- c-BN(1 1 0) surface, film thickness 11.5 Å: non-SCC DFTB+LJ (tight binding) surface energy γ 1.7 J/m²
- trigonal AlInPAs(11-20) surface (No. 156), film thickness 10.3 Å: rev-vdW-DF2 (remark: doubtful: it includes the strain energy of another functional's geometry) surface energy γ 0.6 J/m²